Q: What does PBEsol (partly with r²SCAN force constants) + T-matrix and Boltzmann transport give for Ge on Zr's site in monoclinic ZrO2 (P21/c) (neutral, 1e20 defects/cm³) (remark: the same calculation in r2SCAN missed its lab check; the host's anharmonic force constants fit less well than usual)?
A: The average phonon-defect relaxation rate 1/τ at 1.5 THz, force-constant change only is 1.0 ns⁻¹, the average phonon-defect relaxation rate 1/τ at 2 THz, force-constant change only is 3.3 ns⁻¹, the average phonon-defect relaxation rate 1/τ at 3 THz, force-constant change only is 38 ns⁻¹, the average phonon-defect relaxation rate 1/τ at 4 THz, force-constant change only is 79 ns⁻¹, the average phonon-defect relaxation rate 1/τ at 6 THz, force-constant change only is 73 ns⁻¹ and the average phonon-defect relaxation rate 1/τ at 8 THz, force-constant change only is 110 ns⁻¹.

Task: estimate the HSE06 (partly with r²SCAN force constants) + T-matrix and Boltzmann transport result for gallium-site manganese (MnGa) in β-Ga2O3 (C2/m) (Ga_oct site, q = 0, total spin moment 4 μ_B per defect, 1×10²⁰ defects cm⁻³) (remark: the same calculation in r2SCAN missed its lab check; leaves out scattering by the defect's spin or reorientation).
Answer: average phonon-defect relaxation rate 1/τ at 1.5 THz, force-constant change only 1.6 ns⁻¹, average phonon-defect relaxation rate 1/τ at 2 THz, force-constant change only 5.6 ns⁻¹, average phonon-defect relaxation rate 1/τ at 3 THz, force-constant change only 13 ns⁻¹, average phonon-defect relaxation rate 1/τ at 4 THz, force-constant change only 17 ns⁻¹ and average phonon-defect relaxation rate 1/τ at 6 THz, force-constant change only 15 ns⁻¹

Q: What does r²SCAN + T-matrix and Boltzmann transport give for selenium-site tin (SnSe) in ZnSe (neutral charge state, spin moment 2 μ_B, defect density 1×10²⁰ cm⁻³) (remark: this method missed its lab check; leaves out scattering by the defect's spin or reorientation; rough, as its electronic state depends on the k-points; rough, as a distortion around the defect is nearly unstable)?
A: The average phonon-defect relaxation rate 1/τ at 0.5 THz, force-constant change only is 40 ns⁻¹, the average phonon-defect relaxation rate 1/τ at 1 THz, force-constant change only is 81 ns⁻¹, the average phonon-defect relaxation rate 1/τ at 1.5 THz, force-constant change only is 54 ns⁻¹, the average phonon-defect relaxation rate 1/τ at 2 THz, force-constant change only is 64 ns⁻¹ and the average phonon-defect relaxation rate 1/τ at 3 THz, force-constant change only is 47 ns⁻¹.

Task: estimate the r²SCAN + T-matrix and Boltzmann transport result for iron at an interstitial site (Fe_i) in AlSb (defect conc. 1E20/cm3, q = +1, 3 unpaired e⁻, excl. free-carrier scattering) (remark: this method missed its lab check on dopants that give free carriers; the defect's scattering is probably a little low; leaves out scattering by the defect's spin or reorientation).
Answer: average phonon-defect relaxation rate 1/τ at 0.5 THz, force-constant change only 0.025 ns⁻¹, average phonon-defect relaxation rate 1/τ at 1 THz, force-constant change only 0.61 ns⁻¹, average phonon-defect relaxation rate 1/τ at 1.5 THz, force-constant change only 14 ns⁻¹, average phonon-defect relaxation rate 1/τ at 2 THz, force-constant change only 23 ns⁻¹ and average phonon-defect relaxation rate 1/τ at 3 THz, force-constant change only 26 ns⁻¹

Task: estimate the HSE06 (partly with r²SCAN force constants) + T-matrix and Boltzmann transport result for arsenic-site bromine in zinc-blende InAs (charge +2, defect conc. 1E20 cm-3, w/o free-carrier scattering) (remark: the same calculation in r2SCAN missed its lab check on dopants that give free carriers; the defect's scattering is probably a little low).
Answer: average phonon-defect relaxation rate 1/τ at 0.5 THz, force-constant change only 0.16 ns⁻¹, average phonon-defect relaxation rate 1/τ at 1 THz, force-constant change only 5.6 ns⁻¹, average phonon-defect relaxation rate 1/τ at 1.5 THz, force-constant change only 43 ns⁻¹ and average phonon-defect relaxation rate 1/τ at 2 THz, force-constant change only 42 ns⁻¹

Q: What does PBEsol (partly with r²SCAN force constants) + T-matrix and Boltzmann transport give for platinum at an interstitial site (Pt_i) in 4H-SiC (P6_3mc) (4H, charge q = 0, n_def = 1 × 10²⁰ cm⁻³) (remark: the same calculation in r2SCAN missed its lab check; from a small supercell, whose images affect the defect strongly)?
A: The average phonon-defect relaxation rate 1/τ at 2 THz, force-constant change only is 1.1 ns⁻¹, the average phonon-defect relaxation rate 1/τ at 3 THz, force-constant change only is 9.0 ns⁻¹, the average phonon-defect relaxation rate 1/τ at 4 THz, force-constant change only is 70 ns⁻¹, the average phonon-defect relaxation rate 1/τ at 6 THz, force-constant change only is 150 ns⁻¹, the average phonon-defect relaxation rate 1/τ at 8 THz, force-constant change only is 160 ns⁻¹ and the average phonon-defect relaxation rate 1/τ at 12 THz, force-constant change only is 140 ns⁻¹.

Task: estimate the PBEsol (partly with r²SCAN force constants) + T-matrix and Boltzmann transport result for Zr on Ga's site in ZnInGaO4 (R3m) (ordered model, charge +1, no free-carrier scattering, 1e20 defects/cm³) (remark: the same calculation in r2SCAN missed its lab check on dopants that give free carriers; the defect's scattering is probably a little low; the real, disordered material conducts heat much less well).
Answer: average phonon-defect relaxation rate 1/τ at 3 THz, force-constant change only 33 ns⁻¹

Task: estimate the r²SCAN + T-matrix and Boltzmann transport result for gallium-site erbium (ErGa) in GaSb (uncharged, Er shifted off its lattice site, akin to an interstitial next to a vacancy, 1E20 defects per cm³) (remark: this method missed its lab check).
Answer: average phonon-defect relaxation rate 1/τ at 0.5 THz, force-constant change only 0.28 ns⁻¹, average phonon-defect relaxation rate 1/τ at 1 THz, force-constant change only 13 ns⁻¹, average phonon-defect relaxation rate 1/τ at 1.5 THz, force-constant change only 86 ns⁻¹, average phonon-defect relaxation rate 1/τ at 2 THz, force-constant change only 100 ns⁻¹ and average phonon-defect relaxation rate 1/τ at 3 THz, force-constant change only 82 ns⁻¹

Task: estimate the PBEsol (partly with r²SCAN force constants) + T-matrix and Boltzmann transport result for palladium at an interstitial site (Pd_i) in Si (neutral, defect concentration 1 × 10²⁰ cm⁻³) (remark: the same calculation in r2SCAN missed its lab check; rough, as an atom is too loosely held to be harmonic).
Answer: average phonon-defect relaxation rate 1/τ at 1 THz, force-constant change only 0.46 ns⁻¹, average phonon-defect relaxation rate 1/τ at 1.5 THz, force-constant change only 3.5 ns⁻¹, average phonon-defect relaxation rate 1/τ at 2 THz, force-constant change only 28 ns⁻¹, average phonon-defect relaxation rate 1/τ at 3 THz, force-constant change only 130 ns⁻¹, average phonon-defect relaxation rate 1/τ at 4 THz, force-constant change only 80 ns⁻¹ and average phonon-defect relaxation rate 1/τ at 6 THz, force-constant change only 49 ns⁻¹

Task: estimate the PBEsol (partly with r²SCAN force constants) + T-matrix and Boltzmann transport result for carbon at an interstitial site (C_i) in InP (neutral charge state, spin moment 2 μ_B, defect density 1×10²⁰ cm⁻³) (remark: the same calculation in r2SCAN missed its lab check; leaves out scattering by the defect's spin or reorientation).
Answer: average phonon-defect relaxation rate 1/τ at 0.5 THz, force-constant change only 0.13 ns⁻¹, average phonon-defect relaxation rate 1/τ at 1 THz, force-constant change only 4.7 ns⁻¹, average phonon-defect relaxation rate 1/τ at 1.5 THz, force-constant change only 68 ns⁻¹, average phonon-defect relaxation rate 1/τ at 2 THz, force-constant change only 43 ns⁻¹ and average phonon-defect relaxation rate 1/τ at 3 THz, force-constant change only 52 ns⁻¹

Q: What does PBEsol (partly with r²SCAN force constants) + T-matrix and Boltzmann transport give for oxygen-site boron (BO) in wurtzite BeO ([defect] = 1×10²⁰ cm⁻³, q = -3, ignoring scattering from mobile carriers) (remark: the same calculation in r2SCAN missed its lab check on dopants that give free carriers; the defect's scattering is probably a little low)?
A: The average phonon-defect relaxation rate 1/τ at 3 THz, force-constant change only is 2.0 ns⁻¹, the average phonon-defect relaxation rate 1/τ at 4 THz, force-constant change only is 7.3 ns⁻¹, the average phonon-defect relaxation rate 1/τ at 6 THz, force-constant change only is 59 ns⁻¹, the average phonon-defect relaxation rate 1/τ at 8 THz, force-constant change only is 190 ns⁻¹, the average phonon-defect relaxation rate 1/τ at 12 THz, force-constant change only is 210 ns⁻¹ and the average phonon-defect relaxation rate 1/τ at 16 THz, force-constant change only is 260 ns⁻¹.

Q: What does HSE06 (partly with r²SCAN force constants) + T-matrix and Boltzmann transport give for zinc-site barium (BaZn) in ZnO (neutral, defect concentration 1 × 10²⁰ cm⁻³) (remark: the same calculation in r2SCAN missed its lab check)?
A: The average phonon-defect relaxation rate 1/τ at 1.5 THz, force-constant change only is 18 ns⁻¹, the average phonon-defect relaxation rate 1/τ at 2 THz, force-constant change only is 130 ns⁻¹, the average phonon-defect relaxation rate 1/τ at 3 THz, force-constant change only is 59 ns⁻¹ and the average phonon-defect relaxation rate 1/τ at 4 THz, force-constant change only is 45 ns⁻¹.

Task: estimate the r²SCAN + T-matrix and Boltzmann transport result for boron-site cobalt (CoB) in c-BN (neutral charge state, spin moment 2 μ_B, defect density 1×10²⁰ cm⁻³) (remark: this method missed its lab check; leaves out scattering by the defect's spin or reorientation; rough, as its electronic state depends on the k-points; the force constants are rough).
Answer: average phonon-defect relaxation rate 1/τ at 3 THz, force-constant change only 0.57 ns⁻¹, average phonon-defect relaxation rate 1/τ at 4 THz, force-constant change only 2.1 ns⁻¹, average phonon-defect relaxation rate 1/τ at 6 THz, force-constant change only 16 ns⁻¹, average phonon-defect relaxation rate 1/τ at 8 THz, force-constant change only 110 ns⁻¹, average phonon-defect relaxation rate 1/τ at 12 THz, force-constant change only 230 ns⁻¹ and average phonon-defect relaxation rate 1/τ at 16 THz, force-constant change only 130 ns⁻¹

Task: estimate the PBEsol (partly with r²SCAN force constants) + T-matrix and Boltzmann transport result for interstitial Ti in zinc-blende GaAs (F-43m) (charge +1, 3 unpaired electrons, no free-carrier scattering, 1e20 defects/cm³) (remark: the same calculation in r2SCAN missed its lab check on dopants that give free carriers; the defect's scattering is probably a little low; leaves out scattering by the defect's spin or reorientation).
Answer: average phonon-defect relaxation rate 1/τ at 0.5 THz, force-constant change only 0.018 ns⁻¹, average phonon-defect relaxation rate 1/τ at 1 THz, force-constant change only 0.38 ns⁻¹, average phonon-defect relaxation rate 1/τ at 1.5 THz, force-constant change only 6.9 ns⁻¹, average phonon-defect relaxation rate 1/τ at 2 THz, force-constant change only 62 ns⁻¹, average phonon-defect relaxation rate 1/τ at 3 THz, force-constant change only 73 ns⁻¹ and average phonon-defect relaxation rate 1/τ at 4 THz, force-constant change only 57 ns⁻¹